We ran HSE06 on UPtGa [P-62m] and found that its N(E) within ~0.4 eV of E_F is 0.435 states/eV per atom, its spin polarisation in the vicinity of the Fermi level is 12.98 % and its largest on-site spin moment is 2.134 Bohr magnetons.
When Ta4Pt5 [I4/mmm] is calculated with rSCAN, the N(E) within ~0.4 eV of E_F is 0.845 states/eV per atom.
We ran AM05 on a S_O center (site 1 of 2) in Ir2CuO6 [P4_2/mnm] (substitution level 1/24) and found that its N(E) within ~0.4 eV of E_F is 0.665 states/eV per atom.
When Ca2LaAl9 [R-3m] is calculated with HSE06, the N(E) within ~0.4 eV of E_F is 0.366 states/eV per atom.
We ran LDA on Ce2Ni2Al3Si5 [Cm] (remark: doubtful: the average over energy may be far from the value at the Fermi level itself, and can even change the other way) and found that its N(E) within ~0.4 eV of E_F is 1.013 states/eV per atom.
When TiPt4Se5Te5 [P3m1] is calculated with vdW-DF-C09, the N(E) within ~0.4 eV of E_F is 0.432 states/eV per atom, the spin polarisation in the vicinity of the Fermi level is 2.11 % and the largest on-site spin moment is 0.056 Bohr magnetons.
We ran PBEsol on a neutral Ir-on-Zr antisite in Zr3IrGa5 [P31m] (27-atom cell) and found that its N(E) within ~0.4 eV of E_F is 0.446 states/eV per atom.
When a neutral Se vacancy (site 1 of 2) in Cd4SSe3 [C2/m] (32-atom cell) is calculated with HSE06, the N(E) within ~0.4 eV of E_F is 0.103 states/eV per atom.
When Ba2Sr6Au [Fm-3m] is calculated with PBEsol, the N(E) within ~0.4 eV of E_F is 1.250 states/eV per atom.
When a neutral Ga_Sc center in ScRuGa5 [P4/mmm] (28-atom supercell) is calculated with HSE06, the N(E) within ~0.4 eV of E_F is 0.362 states/eV per atom.
We ran HISS on a neutral Va_Au center in SrAuZnSi2 [I-4m2] (25-atom supercell) and found that its N(E) within ~0.4 eV of E_F is 0.201 states/eV per atom.
When Mn3Fe3Sn2 [Pm] is calculated with r2SCAN, the N(E) within ~0.4 eV of E_F is 0.717 states/eV per atom, the spin polarisation in the vicinity of the Fermi level is -20.31 % and the largest on-site spin moment is 2.973 Bohr magnetons.
When a Ta_Nb center (site 1 of 2) in ordered Nb2W2.5Mo0.5 [P4/mmm] (x_Ta = 25%) is calculated with HLE17, the N(E) within ~0.4 eV of E_F is 0.608 states/eV per atom.
When a Br_Te center in La3RuTe [C2/m] (substitution level 1/6) is calculated with r2SCAN+rVV10+SOC (remark: doubtful: the cells may differ in a second way, such as a distortion that only some of them made, so their differences needn't come from the stated change), the N(E) within ~0.4 eV of E_F is 0.690 states/eV per atom.
We ran r2SCAN on Mg5GaSn [P4/mmm] (remark: doubtful) and found that its N(E) within ~0.4 eV of E_F is 0.245 states/eV per atom.
We ran PBEsol on a neutral Va_Si center (next to 3 Mo, 6 Si, 2 Ti and 1 Zr) in ordered Zr0.5Ti0.5MoSi2 [Pmm2] (32-atom supercell) and found that its N(E) within ~0.4 eV of E_F is 0.729 states/eV per atom.
When Ti3Ru4Al [Pmmm] is calculated with PBEsol, the N(E) within ~0.4 eV of E_F is 0.414 states/eV per atom.
When Ti6C5F [C2/m] is calculated with HISS, the N(E) within ~0.4 eV of E_F is 0.238 states/eV per atom.
When a W_Sc center in ScZrRuIr [F-43m] (substitution level 1/8) is calculated with PBEsol, the N(E) within ~0.4 eV of E_F is 0.599 states/eV per atom.
When a Pb_Ti center (14-fold site) in Ti4GeN2 [Cmcm] (substitution level 1/24) is calculated with r2SCAN, the N(E) within ~0.4 eV of E_F is 0.495 states/eV per atom.
When a Hg_Mg center in MgRh2Si [P4/mmm] (substitution level 1/8) is calculated with mBEEF, the N(E) within ~0.4 eV of E_F is 0.293 states/eV per atom.
We ran optB88-vdW on a neutral Va_Cu center in Ba2IrCu [R3m] (28-atom supercell) and found that its N(E) within ~0.4 eV of E_F is 0.651 states/eV per atom.
When Pt4BiSb3As4 [R3] is calculated with r2SCAN, the N(E) within ~0.4 eV of E_F is 0.129 states/eV per atom and the enthalpy of mixing ΔH_mix from the P213 end members PtSbAs and PtBiAs is 6.078 meV atom⁻¹.
We ran PBEsol on Y substituting for La in La2Ru2CGe2 [C2/m] (1 in 8) and found that its N(E) within ~0.4 eV of E_F is 0.506 states/eV per atom.
When Ge substituting for Sn in SrMg2SnSi [I4mm] (1 in 5) is calculated with AM05, the N(E) within ~0.4 eV of E_F is 0.362 states/eV per atom.
We ran LDA on a neutral Ta_W center in TaWMo3N5 [P3m1] (40-atom supercell) and found that its N(E) within ~0.4 eV of E_F is 0.455 states/eV per atom.
When a Pt_Ir center (13-fold site) in Ti5MnIr6 [Immm] (substitution level 1/12) is calculated with vdW-DF-cx, the N(E) within ~0.4 eV of E_F is 0.723 states/eV per atom, the spin polarisation in the vicinity of the Fermi level is -11.49 %, the cell spin magnetic moment is 4.325 Bohr magnetons and the largest on-site spin moment is 2.900 Bohr magnetons.
When W substituting for Si in C54 TiSi2 [Fddd] (1 in 24) is calculated with r2SCAN, the N(E) within ~0.4 eV of E_F is 0.395 states/eV per atom.
When a Hf_Sr center in SrCoGa5 [P4/mmm] (substitution level 1/4) is calculated with SOGGA11, the N(E) within ~0.4 eV of E_F is 0.368 states/eV per atom.
We ran r2SCAN+rVV10 on Ba4Ni [Fdd2] and found that its N(E) within ~0.4 eV of E_F is 0.937 states/eV per atom.
When a neutral N_i center in SrMg2Zn2 [I4/mmm] (25-atom supercell) is calculated with HSE06, the N(E) within ~0.4 eV of E_F is 0.486 states/eV per atom.
We ran r2SCAN-L on a neutral Ge_i center in Mn4GeS8 [R-3m] (26-atom supercell) and found that its N(E) within ~0.4 eV of E_F is 0.430 states/eV per atom, its spin polarisation in the vicinity of the Fermi level is 53.30 %, its cell spin magnetic moment is 29.95 Bohr magnetons and its largest on-site spin moment is 4.067 Bohr magnetons.